Computed values

- amorphous In-Ga-Zn-O (In:Ga:Zn = 1:2:1), O atom (neighbours Ga at 1.85 Å (which has 4 O), Ga at 1.86 Å (5 O), In at 2.23 Å (6 O)), defect-free, quenched sample 1: HSE06 ΔSCF on r2SCAN geometries (remark: not checked against measurements; a learned potential made the glass) E_B(O 1s) − ⟨E_B(O 1s, defect-free film)⟩ -0.21 eV
- Cu(111) (clean surface), Cl atom (bonded to Ta, and to Cu of the surface; one of 4 alike) of intact adsorbed TaCl5, coverage 1.14 per nm²: r2SCAN ΔSCF on r2SCAN+rVV10 geometries (remark: its lab check passed, but had no case like this) Cl 2p3/2 XPS peak position on a Fermi-referenced binding-energy scale calibrated with one measured line 198.73 eV
- reaction MoO2(acac)2(g) + 7/4 CO(g) → Mo(s) + 7/4 CH3CHCHC(CH3)O(g) + 3 CO2(g), acac: acetylacetonate: RPBE//rev-vdW-DF2 (remark: this method missed its lab check, putting depositions too far uphill) electronic contribution to the reaction energy -0.53 eV, Gibbs free energy of reaction at 200 °C and 1 bar partial pressure of each gas -2.00 eV, Gibbs free energy of reaction at 300 °C and 1 bar partial pressure of each gas -2.31 eV, Gibbs free energy of reaction at 400 °C and 1 bar partial pressure of each gas -2.60 eV
- HF on OCH3-functionalized α-cristobalite SiO2(101) (4.9 OCH3 per nm²), coverage 0.61 per nm², intact: r2SCAN+rVV10 slab deformation energy 0.06 eV, adsorbate strain energy (distortion/interaction analysis) 0.04 eV, interaction term of the adsorption energy, with adsorbate and surface in their deformed geometries -0.66 eV, nonlocal dispersion contribution to the adsorption energy -0.07 eV, ΔZPE_ads 0.08 eV, maximum harmonic frequency of the adsorbate 3385 cm⁻¹